DFT results

Mg2SnSiN4 [I-42m], under an applied pressure of 10 GPa; r2SCAN; lowest ω_opt(Γ) (< 0 if imaginary) 210.3 cm⁻¹; average lattice thermal conductivity at 300 K 60.62 W/m-K; lattice contribution to the thermal conductivity normal to the c axis at 300 K 65.31 W/m-K; lattice thermal conductivity κ_L along c at 300 K 51.23 W/m-K; directionally averaged lattice thermal conductivity at 300 K without isotope scattering 68.48 W/m-K
Sc3PS2 [Immm]; HSE06; bulk modulus K 105 GPa
YAuSn [P63mc]; HISS+SOC; calculated electronic band gap 0.00 eV
Y6Al2CrN3 [C2/m]; HSE06 (remark: not the ground state); magnetization M 0.40 Bohr magnetons per atom
CuHg2AlSe4 [I-4]; r2SCAN (remark: without LO-TO splitting); top zone-centre optical mode 351 cm⁻¹
InGaTe2S [Cm]; HSE06+D3(BJ); average electron effective mass 0.17 m_e
Na2In4I3Cl3 [C2]; PBEsol; m_h* (harmonic average over directions) 0.483 m_e; arithmetic mean of the Voigt and Reuss shear moduli 4.95 GPa; VRH Young's modulus 13.61 GPa; highest zone-center phonon frequency of the computed cell 211.1 cm⁻¹; Poisson's ratio from the Hill-averaged bulk and shear moduli 0.376; longitudinal sound speed in the polycrystalline material 2.361 km s⁻¹
BaYTe2 [P4/mmm]; PBEsol; ρ × λ (directional average) 22.86 10⁻¹⁶ Ω m²; ρλ perpendicular to the c-axis 22.40 10⁻¹⁶ Ω m²; out-of-plane (c-axis) ρλ product 23.82 10⁻¹⁶ Ω m²; Poisson's ratio from the Hill-averaged bulk and shear moduli 0.284; longitudinal sound speed in the polycrystalline material 3.664 km s⁻¹; polycrystalline shear wave velocity 2.013 km s⁻¹